Task: estimate the HSE06 result for RuZrHf₅S (P1) (remark: doubtful: it includes the strain energy of another functional's geometry).
Answer: alloy formation enthalpy from the P1̄ parent compounds Zr₆RuS and Hf₆RuS 4.842 meV/atom

Q: What does HSE06 give for RuZr₃Hf₃S (P1) (remark: doubtful: it includes the strain energy of another functional's geometry)?
A: The alloy formation enthalpy from the P1̄ parent compounds Zr₆RuS and Hf₆RuS is 4.110 meV/atom.